SrCo2Ge2 in I4/mmm; PBE; density ρ: 6.56 g/cm³; E$_{hull}$ (compound itself excluded from the hull): -85 meV/atom; cohesive energy of the solid: 4.24 eV per atom; DOS at the Fermi level: 0.41 per eV per atom
YCo$_2$Si$_2$ in I4/mmm, tetragonal; PBE; enthalpy of formation: -0.83 eV per atom
KNa$_3$FeH$_6$ in R-3m, rhombohedral; r²SCAN; volume: 14.2 Å3/atom
Li$_3$TaTe$_4$ in P-43m, cubic, start: r²SCAN; GW (G0W0@r2SCAN); computed band gap E$_g$: 3.23 eV
Tl$_2$MoS$_4$ in I-42m, tetragonal; r2SCAN+rVV10; volume: 28.9 Å3/atom
LiInF$_4$ in Pbcn, orthorhombic; r²SCAN; density ρ: 4.75 g/cm³; E$_{hull}$ (compound itself excluded from the hull): -23 meV/atom; cohesive energy of the solid: 4.20 eV per atom
In2O3: In2O3 with 2 Ga, 1 O and 1 Si added, and 3 In removed, in charge state −1, structure f582bc; PBEsol; energy relative to the starting structure: -0.37 eV
Ba$_2$YO$_3$F in P4/nmm, tetragonal; TASK; computed difference between the minimum direct gap and the fundamental gap with the TASK functional: 0.00 eV